Simulation summary

silicon vacancy with 2 added hydrogen atoms near the interface of Si₂N₂O on silicon(001), 3.5 angstroms inside the silicon from interface 1
functional: DFT-r2SCAN
remark: one site in one model; a nearby site is lower; a lower state of another sort isn't counted; a broken-symmetry spin state; includes a wider rearrangement of the stack; not checked against measurements
binding energy (positive if bound) relative to 2 separate atoms of interstitial H 8.4 Å into the Si (Fermi level at the CBM of Si): 4.93 eV